We ran PBEsol on a (11-20) slab of WC-type NbN (space group P-6m2, No. 187) (14.6 Å thick) and found that its work function Φ is 3.76 eV. Experimentally, NbN (phase not stated) has a work function of 3.92 eV.
When Ga substituting for Sn in SnSiGe2 (space group P3m1) (1 in 9) is calculated with PBEsol, the D(E) averaged from about 0.4 eV below to about 0.4 eV above E_F is 0.107 states/eV per atom.
When a (010) slab of SiGe (space group Pmm2, No. 25) (5.9 Å film with H-terminated surfaces) is calculated with SevenNet-l3i5 (machine-learned potential), the γ (relative to bulk and molecular H₂) is 0.298 J m⁻².
When PdIr (space group R-3m, No. 166) is calculated with PBE, the D(E) averaged from about 0.2 eV below to about 0.2 eV above E_F is 1.238 states/eV per atom and the mean magnitude of the group velocity on the Fermi surface is 4.063 10⁵ m/s.
We ran PET-OMat-S (machine-learned potential) on LaCe₇ (space group Fm-3m, No. 225) and found that its mixing enthalpy (reference states: Ce and La, both in space group Fm-3m) is 43.81 meV per atom, its Poisson's ratio ν_H in the Hill approximation is 0.137, its v_L (polycrystal) is 3.003 km s⁻¹, its transverse sound velocity v_t of the polycrystalline aggregate is 1.948 km s⁻¹ and its Debye temperature from elastic wave velocities is 211.1 K.
We ran PBEsol on the (11-20) surface of Ga3PAs2 (space group P3m1) (5.9 Å film) and found that its mean distance to the closest neighbouring atom is 2.391 Å, its geometric slab thickness excluding atomic radii is 4.508 Å and its smallest interatomic separation is 2.323 Å.
We ran PBEsol on Cu_{Mg} in a sheet of MgI₂ (sublattice concentration 1/12) and found that its net spin magnetisation per cell is 1 μB and its highest spin magnetic moment among all atomic sites is 0.348 μB.
When a (10-10) slab of omega-phase Ti (6.6 Å thick) is calculated with PBEsol (remark: doubtful: it includes the strain energy of another functional's geometry), the surface formation energy is 2.64 J m⁻². In experiments on Ti (P63/mmc), the mean surface energy is 1.7 J/m².